Computed values

Within LDA, the (1 0 0) face of SiSn (Pmma) (H-terminated 4.3 Å slab) is found to have an ionization potential (IP) of 4.29 eV. The (1 1 0) face of zinc-blende CSn (H-terminated 9.0 Å slab) was studied in r²SCAN, where its ionization potential (IP) equals 4.65 eV.